compound	system	functional	remark	result
clean GaSb(110) surface	reaction Zn(CH3)2(g) → ZnCH3* + CH3* (dissociative adsorption; ZnCH3 goes to the Sb atom and CH3 to the Ga atom) at two bonded surface atoms (bare Ga and bare Sb), in-plane supercell area 1.58 nm²	RPBE//r²SCAN+rVV10	r2SCAN+rVV10 missed its lab check on barriers	activation energy from the adsorbed state 0.16 eV; relative energy of the transition state (zero = separated reactants) 0.49 eV; backward reaction barrier 0.73 eV; energetic span of the reaction path (largest rise from any state to a later one) 0.49 eV
α-cristobalite SiO2(101) with 4.9 single silanols per nm²	reaction O-AlBr2* + NH3 → O-AlBr(NH2)* + HBr (co-reactant's ligand exchange; following O-H* + AlBr3 → O-AlBr2* + HBr; the grafted Al is bonded to one O and one OH of the surface), 1.63 nm² cell	HSE06-D3(BJ)//r²SCAN+rVV10 with a ωB97M-V cluster correction	r2SCAN+rVV10 missed its lab check on barriers; a lower path may exist; the saddle covers only part of the step; the saddle may be that of another motion	activation energy from the adsorbed state 2.10 eV; transition state energy ETS referenced to the non-interacting reactants 0.90 eV
β-Si3N4(0001) with NH2 at 6.0 × 10¹⁴ cm⁻² and NH at 6.0 × 10¹⁴ cm⁻²	reaction N-SiI3* + NH3 → N-SiI2(NH2)* + HI (co-reactant's ligand exchange; following N-H* + SiI4 → N-SiI3* + HI; the grafted Si is bonded to one NH of the surface), A_cell = 1.50 nm²	RPBE//r²SCAN+rVV10	r2SCAN+rVV10 missed its lab check on barriers	activation energy from the adsorbed state 0.58 eV; transition state energy ETS referenced to the non-interacting reactants 0.67 eV; reverse activation energy from an intermediate 0.95 eV; overall barrier Eb (biggest climb from any state to a downstream state, up to and including desorption) 0.67 eV
Ge(111), with one H on each top Ge atom	etch step (*Ge)SiF3 → *GeF + SiF2(g) (SiF2 leaving), 1.25 nm² cell	r²SCAN+rVV10	this method missed its lab check on barriers; the saddle may be that of another motion	reaction barrier height 2.88 eV; reverse activation energy relative to the adsorbed products 0.16 eV; max(E_later − E_earlier) over all pairs of states on the reaction pathway, desorption included 3.11 eV